At the DFT (r2SCAN) level, 90° Shockley partials in cubic indium monophosphide (space group F-43m, No. 216) (Burgers vector 1/6⟨112⟩, line along ⟨110⟩, glide plane (111), core structure: glide set, with the double-period reconstruction, dipole array with cores 20 Å apart) (remark: not checked against measurements) shows a d_min(In-P) at the P core of 2.49 Å, a maximum In–P bond length at the P core of 2.71 Å and a homonuclear P-P bond length, P core of 2.24 Å.